Simulation summary

With r2SCAN meta-GGA, we obtain for Ca4Al6O12Se (I-43m) an enthalpy of formation of -3.2 eV atom⁻¹.
Calculations on tapiolite-(Mn) (MnTa2O6) with r2SCAN meta-GGA yield an enthalpy of formation of -2.9 eV atom⁻¹.
With r2SCAN meta-GGA, we obtain for K2SnBi (Pbcm) an enthalpy of formation of -0.5 eV atom⁻¹.
Calculations on La3PBr3 (I4132) with r2SCAN meta-GGA yield an enthalpy of formation of -2.0 eV atom⁻¹.
Calculations on Ag2CdSiTe4 (I-42m) with r2SCAN meta-GGA yield an enthalpy of formation of -0.2 eV atom⁻¹.
As measured, SiS2 (Ibam) has a formation enthalpy of -250.6 kJ/mol (298 K). With optB86b-vdW, we obtain for CdI2-type SiS2 (P-3m1) an enthalpy of formation of -0.6 eV atom⁻¹.
With r2SCAN meta-GGA, we obtain for Co3Pd (P63/mmc) an enthalpy of formation of 0.0 eV atom⁻¹.
With r2SCAN meta-GGA, we obtain for Ga4Al4Zr32CN24 (P-6m2) (spin polarization neglected) an enthalpy of formation of -1.6 eV atom⁻¹.